Formula  Symmetry  Case  Functional  Magnetic moment per atom [μB/atom]
InCrBr3  P2_1/c, #14  -1.5% (001) biaxial strain, out-of-plane dimension fixed  r2SCAN+rVV10  0.80